Simulation summary

## hexagonal Li1 Mg1 (space group P-6m2, no. 187)
PBE results
density of states within about 0.2 eV of the Fermi level: 0.484 states/eV per atom
mean Fermi velocity: 8.220 10⁵ m/s

## monoclinic O8 Si1 Sn3 (space group C2/m, no. 12)
HSE06@PBE results
calculated band gap: 3.14 eV

## monoclinic As1 Ga2 P1 (space group Pm, no. 6), +2.4% equibiaxial strain in (010)
HSE06@PBE results
calculated smallest direct gap: 1.571 eV
measured: GaP0.5As0.5 (alloy, F-43m): smallest direct gap 2.04 eV (polycrystal, 1e+17 carriers per cm³, 300 K, electroreflectance)

## C14 TaCo2, FM state
PBE results
calculated band gap: 0.00 eV